Computed values

r2SCAN with HSE06's shift predicts that amorphous Si82Zr18 oxynitride with 31% N (remark: a learned potential made the glass) has a calculated Tauc optical gap of 4.00 eV and an index of refraction at 633 nm of 1.801.
r2SCAN with HSE06's shift predicts that melt-quenched amorphous Al–Zr–Si–O–N (29.5 at.% Al, 5.8 at.% Zr, 3.5 at.% Si, 57.5 at.% O and 3.7 at.% N) (remark: a learned potential made the glass) has a calculated Tauc optical gap of 5.08 eV and an index of refraction at 633 nm of 1.787.
r2SCAN with HSE06's shift gives amorphous Si73Al15Sr12 oxide (remark: a learned potential made the glass) a calculated Tauc optical gap of 6.85 eV and an index of refraction at 633 nm of 1.540.
r2SCAN with HSE06's shift gives melt-quenched amorphous Zr–Mg–O (28.1 at.% Zr, 7.9 at.% Mg and 64 at.% O) (remark: a learned potential made the glass) a calculated Tauc optical gap of 5.16 eV and an index of refraction at 633 nm of 2.118.
r2SCAN with HSE06's shift gives melt-quenched amorphous Ta–Ba–O (24 at.% Ta, 8 at.% Ba and 68 at.% O) (remark: a learned potential made the glass) a calculated Tauc optical gap of 4.94 eV and an index of refraction at 633 nm of 1.979.
r2SCAN with HSE06's shift predicts that melt-quenched amorphous Ta–Ga–O (20.1 at.% Ta, 11.8 at.% Ga and 68.1 at.% O) (remark: a learned potential made the glass) has a calculated Tauc optical gap of 4.77 eV and an index of refraction at 633 nm of 1.985.
r2SCAN with HSE06's shift gives amorphous Si82Y12Al6 oxide (remark: a learned potential made the glass) a calculated Tauc optical gap of 6.58 eV and an index of refraction at 633 nm of 1.521.
r2SCAN with HSE06's shift predicts that melt-quenched amorphous Al–Ba–Hf–O (30.3 at.% Al, 6.1 at.% Ba, 4 at.% Hf and 59.6 at.% O) (remark: a learned potential made the glass) has a calculated Tauc optical gap of 5.91 eV and an index of refraction at 633 nm of 1.716.
r2SCAN with HSE06's shift gives melt-quenched amorphous La–Sc–Al–O (18.8 at.% La, 12 at.% Sc, 9.2 at.% Al and 60 at.% O) (remark: a learned potential made the glass) a calculated Tauc optical gap of 5.38 eV and an index of refraction at 633 nm of 2.004.
r2SCAN with HSE06's shift gives amorphous Al78Hf14Y8 oxide (remark: a learned potential made the glass) a calculated Tauc optical gap of 5.95 eV and an index of refraction at 633 nm of 1.781.
r2SCAN with HSE06's shift gives melt-quenched amorphous Sn–In–Zn–Zr–O (13.4 at.% Sn, 10.4 at.% In, 6.7 at.% Zn, 6.7 at.% Zr and 62.7 at.% O) (remark: a learned potential made the glass) a calculated Tauc optical gap of 2.84 eV and an index of refraction at 633 nm of 2.073.
r2SCAN with HSE06's shift predicts that melt-quenched amorphous Al–Sr–Hf–O (24.1 at.% Al, 8.4 at.% Sr, 7.6 at.% Hf and 59.8 at.% O) (remark: a learned potential made the glass) has a calculated Tauc optical gap of 5.83 eV and an index of refraction at 633 nm of 1.749.
r2SCAN with HSE06's shift gives melt-quenched amorphous SiSe (atomic ratio Si:Se = 36:64) (remark: a learned potential made the glass; this method failed a lab check: Tauc gap, between like materials) a calculated Tauc optical gap of 2.70 eV.
r2SCAN with HSE06's shift predicts that melt-quenched amorphous Si–O–N (40.7 at.% Si, 14.8 at.% O and 44.4 at.% N) (remark: a learned potential made the glass) has a calculated Tauc optical gap of 4.72 eV and an index of refraction at 633 nm of 1.912.
r2SCAN with HSE06's shift gives amorphous Zr57Si43 oxynitride with 40% N (remark: a learned potential made the glass) a calculated Tauc optical gap of 3.60 eV and an index of refraction at 633 nm of 2.208.
r2SCAN with HSE06's shift predicts that amorphous Hf62Ti38 oxide (remark: a learned potential made the glass) has a calculated Tauc optical gap of 4.34 eV and an index of refraction at 633 nm of 2.187.